Computed values

Q: What does r2SCAN+rVV10 give for the reaction GeH4(g) → GeH3* + H* (dissociative adsorption) at the two atoms of one dimer (bare Ge and bare Ge) on bare Si(001)-2×1 surface (lateral cell area of 2.36 nm²)?
A: The length of the new Ge-Ge bond in the product is 2.41 Å and the length of the new H-Ge bond in the product is 1.54 Å.

Q: What does r2SCAN+rVV10 give for the reaction Ge2H6(g) → Ge2H5* + H* (dissociative adsorption) at the two atoms of one dimer (bare Ge and bare Ge) on bare Ge(001)-2×1 surface (lateral cell area of 2.56 nm²)?
A: The length of the new Ge-Ge bond in the product is 2.43 Å and the length of the new H-Ge bond in the product is 1.54 Å.